1. Ag₂HfCl₆, point defect Pb_{Ag} in a sheet, substituted fraction x = 1/8: LDA work function φ 4.36 eV
2. TaCu₅ (101) (No. 123), 5.2 Å thick film: r²SCAN+SOC work function φ 4.57 eV
3. MnCr2TaO8 (Cmmm), (100) surface, 9.5 Å film: PBEsol (remark: not the ground state) work function φ 5.50 eV
4. Hf₅C₄N (010) (No. 71), 9.2 Å thick film: r²SCAN work function φ 3.40 eV
5. NbGa (I41/amd), (001) surface, 19.7 Å film: BLYP work function φ 3.67 eV
6. InSnTe, point defect Sb_{Sn} in a sheet, substituted fraction x = 1/8: LDA work function φ 4.45 eV
7. α-titanium trichloride (No. 148), free-standing 2D crystal, number of layers: 1: r²SCAN+D3(BJ) (remark: doubtful: the run may have ended in a false, metastable or unconverged electronic or spin state) work function φ 5.40 eV
8. Nb₄V₂C₃ (101̄0) (No. 157), 4.6 Å thick film: HISS work function φ 3.31 eV